| Crystal | Space group | Case | Method | Remark | Result |
|---|---|---|---|---|---|
| LiLuTe<sub>2</sub> | R-3m | - | DFT-PBEsol | - | lowest zone-center optical phonon frequency (negative if imaginary) 94.94 cm-1 |
| Al<sub>5</sub>N<sub>2</sub>P<sub>3</sub> | R3m | -0.8% uniaxial strain along [11-20] | DFT-r2SCAN | - | lowest zone-center optical phonon frequency (negative if imaginary) 78.62 cm-1 |
| NbNi<sub>2</sub>Si<sub>2</sub> | I4/mmm | on the lattice of ZrNi2Si2 | DFT-r2SCAN | - | lowest zone-center optical phonon frequency (negative if imaginary) 99.51 cm-1 |
| Ga<sub>3</sub>Al<sub>4</sub>Sb<sub>7</sub> | R3m | - | PET-MAD-S 1.6+D3(BJ) (machine-learned potential) | - | lowest zone-center optical phonon frequency (negative if imaginary) 25.34 cm-1; mean κ<sub>lat</sub> (T = 300 K) 31.49 W m-1 K-1; κ<sub>L</sub> perpendicular to c at 300 K 33.03 W m-1 K-1; κ<sub>ph</sub> ∥ c at 300 K 28.40 W m-1 K-1; isotropic average of the lattice thermal conductivity tensor at 300 K in the absence of isotopic disorder 32.04 W m-1 K-1 |
| Rb<sub>2</sub>TaSCl<sub>5</sub> | I4mm | - | rev-vdW-DF2 | - | lowest zone-center optical phonon frequency (negative if imaginary) 32.87 cm-1 |
| Cu<sub>2</sub>ZnSiS<sub>4</sub> | Pmn2<sub>1</sub> | -1.5% biaxial strain in the (001) plane | DFT-r2SCAN | - | lowest zone-center optical phonon frequency (negative if imaginary) 65.92 cm-1; average electronic part of the relative permittivity 6.756; long-wavelength index of refraction (isotropic average) 2.599 |
| TaPtAl | F-43m | - | PET-OMat-S (machine-learned potential) | - | lowest zone-center optical phonon frequency (negative if imaginary) 179.7 cm-1 |
| In<sub>2</sub>AlGaAs<sub>2</sub>Sb<sub>2</sub> | Pm | -3% biaxial strain in the (001) plane | DFT-r2SCAN | - | lowest zone-center optical phonon frequency (negative if imaginary) 41.94 cm-1 |
| Hf<sub>2</sub>Nb<sub>2</sub>CN<sub>2</sub> | Imm2 | - | DFT-HSE06 | - | lowest zone-center optical phonon frequency (negative if imaginary) 129.9 cm-1 |
| Cd<sub>2</sub>HgZnSe<sub>4</sub> | Cm | - | DFT-PBEsol | - | lowest zone-center optical phonon frequency (negative if imaginary) 24.00 cm-1 |
| Hf<sub>3</sub>Al<sub>2</sub>B<sub>4</sub> | R32 | +1.6% uniaxial strain along [1-100], other dimensions held | DFT-PBEsol | - | lowest zone-center optical phonon frequency (negative if imaginary) 111.7 cm-1 |
| Sr2SCl2 | R-3m | - | HSE06+D3 | - | lowest zone-center optical phonon frequency (negative if imaginary) 68.25 cm-1 |
| TiTaCo<sub>2</sub>Si<sub>2</sub> | Amm2 | -1.2% biaxial strain in the (010) plane | DFT-PBEsol | - | lowest zone-center optical phonon frequency (negative if imaginary) 104.1 cm-1 |
| PtPd2 | P-3m1 | - | DFT-r2SCAN | - | lowest zone-center optical phonon frequency (negative if imaginary) 74.05 cm-1 |
| Mn<sub>2</sub>N | P6<sub>3</sub>/mmc | at 2 GPa | DFT-r2SCAN | - | lowest zone-center optical phonon frequency (negative if imaginary) 168.0 cm-1 |
| Ga<sub>3</sub>AlP<sub>2</sub>As<sub>2</sub> | Fmm2 | +1.8% shear strain between [010] and [001] | DFT-r2SCAN | - | lowest zone-center optical phonon frequency (negative if imaginary) 98.70 cm-1; average electronic part of the relative permittivity 9.597; long-wavelength index of refraction (isotropic average) 3.098 |
| Zr<sub>2</sub>Si | I4/mcm | - | DFT-HSE06 | - | lowest zone-center optical phonon frequency (negative if imaginary) 151.4 cm-1 |
| Nb<sub>2</sub>Ti<sub>2</sub>GeSi | P4mm | - | DFT-r2SCAN | - | lowest zone-center optical phonon frequency (negative if imaginary) 104.2 cm-1 |
| Hf<sub>2</sub>GaC | R-3m | -0.75% uniaxial strain along [11-20] | DFT-PBEsol | - | lowest zone-center optical phonon frequency (negative if imaginary) 117.2 cm-1 |
| Sr<sub>2</sub>PbSnO<sub>6</sub> | P2<sub>1</sub>/c | at 4 GPa | DFT-HSE06 | - | lowest zone-center optical phonon frequency (negative if imaginary) 86.58 cm-1 |
| BaPt<sub>2</sub>In<sub>2</sub> | I4/mmm | at 3 GPa | DFT-HSE06 | - | lowest zone-center optical phonon frequency (negative if imaginary) 77.56 cm-1 |
| WCo<sub>8</sub> | I4/mmm | - | PET-OMat-S (machine-learned potential) | - | lowest zone-center optical phonon frequency (negative if imaginary) 128.8 cm-1 |
| Sb<sub>3</sub>GaN<sub>2</sub>As<sub>2</sub> | Amm2 | - | PET-OMAD-S (machine-learned potential) | - | lowest zone-center optical phonon frequency (negative if imaginary) -131.8 cm-1 |
| SrFe<sub>2</sub>F<sub>6</sub> | P-31m | - | DFT-r2SCAN | doubtful: the result may have an error that comes from the set-up or the analysis | lowest zone-center optical phonon frequency (negative if imaginary) -939.0 cm-1 |
| YScAg<sub>4</sub> | C2/m | +0.5% biaxial strain in the (010) plane | DFT-PBEsol | - | lowest zone-center optical phonon frequency (negative if imaginary) 78.24 cm-1 |
| ordered Ge<sub>0.5</sub>Si<sub>4.5</sub>C | Pmm2 | +2.4% uniaxial strain along [100], other dimensions held | DFT-r2SCAN | - | lowest zone-center optical phonon frequency (negative if imaginary) 91.01 cm-1 |
| Pt<sub>2</sub>ZnGa<sub>2</sub> | P-3m1 | - | DFT-HSE06 | - | lowest zone-center optical phonon frequency (negative if imaginary) 91.45 cm-1 |
| YScC | P2/m | - | HISS+SOC | - | lowest zone-center optical phonon frequency (negative if imaginary) 123.0 cm-1 |
| Pd<sub>3</sub>In | Pm-3m | +1.5% biaxial strain in the (111) plane, other dimensions held | DFT-HSE06 | - | lowest zone-center optical phonon frequency (negative if imaginary) 107.4 cm-1 |
| rhombohedral AlCl3 | R-3 | at 1.5 GPa | r2SCAN+D3(BJ) | - | lowest zone-center optical phonon frequency (negative if imaginary) 127.9 cm-1 |
| Ca2PtO4 | Cmmm | - | DFT-PBEsol | - | lowest zone-center optical phonon frequency (negative if imaginary) 117.2 cm-1; average electronic part of the relative permittivity 4.380; long-wavelength index of refraction (isotropic average) 2.093 |
| MgCdInBi | Pmmm | -2.4% uniaxial strain along [001] | MACE-MPA-0 (machine-learned potential) | doubtful: it relaxed to a cell whose proportions differ from the given one's by over 8% | lowest zone-center optical phonon frequency (negative if imaginary) 25.53 cm-1 |